DFT results

BaAg3Ga in Fmm2 by DFT-r2SCAN → electrons per atom (filled shells, Ba 5p) 6.0, band centre from the Fermi level (filled shells, Ba 5p) -13.93 eV, electrons per atom (filled shells, Ag 4d) 9.8, band centre from the Fermi level (filled shells, Ag 4d) -4.97 eV, electrons per atom (filled shells, Ga 4s) 1.5, band centre from the Fermi level (filled shells, Ga 4s) -6.38 eV
SrAu in #63 by DFT-r2SCAN → electrons per atom (filled shells, Au 5d) 9.9, band centre from the Fermi level (filled shells, Au 5d) -4.71 eV
Cr5Rh6Sn in Immm by DFT-r2SCAN → electrons per atom (filled shells, Cr 3d) 4.9, band centre from the Fermi level (filled shells, Cr 3d) -1.92 eV, electrons per atom (filled shells, Rh 4d) 8.3, band centre from the Fermi level (filled shells, Rh 4d) -2.72 eV, electrons per atom (filled shells, Sn 5s) 1.3, band centre from the Fermi level (filled shells, Sn 5s) -8.27 eV
SrY3V4O16 in P-4m2 by DFT-r2SCAN → electrons per atom (filled shells, Y 4d) 1.1, band centre from the Fermi level (filled shells, Y 4d) -2.49 eV, electrons per atom (filled shells, V 3d) 2.9, band centre from the Fermi level (filled shells, V 3d) -2.93 eV, electrons per atom (filled shells, O 2p) 4.8, band centre from the Fermi level (filled shells, O 2p) -1.87 eV
CoCu3Be4 in P4/mmm by DFT-r2SCAN → electrons per atom (filled shells, Co 3d) 7.9, band centre from the Fermi level (filled shells, Co 3d) -1.79 eV, electrons per atom (filled shells, Cu 3d) 9.6, band centre from the Fermi level (filled shells, Cu 3d) -3.84 eV
Rb2PbCe2S6 in #12 by r²SCAN+rVV10 → electrons per atom (filled shells, Ce 4f) 1.0, band centre from the valence band top (filled shells, Ce 4f) -0.86 eV, electrons per atom (filled shells, S 3p) 4.7, band centre from the valence band top (filled shells, S 3p) -1.49 eV
Ca8In2Ge in #12 by DFT-r2SCAN → electrons per atom (filled shells, In 5s) 1.6, band centre from the Fermi level (filled shells, In 5s) -5.47 eV, electrons per atom (filled shells, In 5p) 3.9, band centre from the Fermi level (filled shells, In 5p) -1.33 eV, electrons per atom (filled shells, Ge 4s) 1.7, band centre from the Fermi level (filled shells, Ge 4s) -8.25 eV
C10H9NO2Se in #2 by r²SCAN+rVV10 → electrons per atom (filled shells, N 2p) 3.2, band centre from the valence band top (filled shells, N 2p) -5.22 eV, electrons per atom (filled shells, Se 4p) 3.6, band centre from the valence band top (filled shells, Se 4p) -3.02 eV
InSnO2 in #166 by DFT-r2SCAN → electrons per atom (filled shells, In 5s) 0.6, band centre from the Fermi level (filled shells, In 5s) -6.74 eV, electrons per atom (filled shells, In 5p) 0.7, band centre from the Fermi level (filled shells, In 5p) -4.99 eV, electrons per atom (filled shells, Sn 5s) 1.5, band centre from the Fermi level (filled shells, Sn 5s) -6.30 eV
Y5Ag4In in P4/mmm by DFT-r2SCAN → electrons per atom (filled shells, Y 4d) 2.1, band centre from the Fermi level (filled shells, Y 4d) -1.93 eV, electrons per atom (filled shells, Ag 4d) 9.7, band centre from the Fermi level (filled shells, Ag 4d) -5.23 eV, electrons per atom (filled shells, In 5s) 1.2, band centre from the Fermi level (filled shells, In 5s) -5.82 eV
Zr3IrZn2 in #164 by DFT-r2SCAN → electrons per atom (filled shells, Zr 4d) 3.3, band centre from the Fermi level (filled shells, Zr 4d) -2.49 eV, electrons per atom (filled shells, Ir 5d) 7.9, band centre from the Fermi level (filled shells, Ir 5d) -3.57 eV, electrons per atom (filled shells, Zn 3d) 9.9, band centre from the Fermi level (filled shells, Zn 3d) -7.77 eV
CePdAl in #189 by DFT-r2SCAN → electrons per atom (filled shells, Ce 5d) 2.2, band centre from the Fermi level (filled shells, Ce 5d) -2.28 eV, electrons per atom (filled shells, Ce 4f) 1.2, band centre from the Fermi level (filled shells, Ce 4f) -0.25 eV, electrons per atom (filled shells, Pd 4d) 9.2, band centre from the Fermi level (filled shells, Pd 4d) -3.66 eV